Calculated properties

| formula | space group | theory | mean Cs–neighbor distance (5 nearest neighbors) [angstrom] | mean K–neighbor distance (5 nearest neighbors) [angstrom] |
|---|---|---|---|---|
| CsKPbO3 | P2_1/m | DFT (PBEsol) | 3.197 | 2.657 |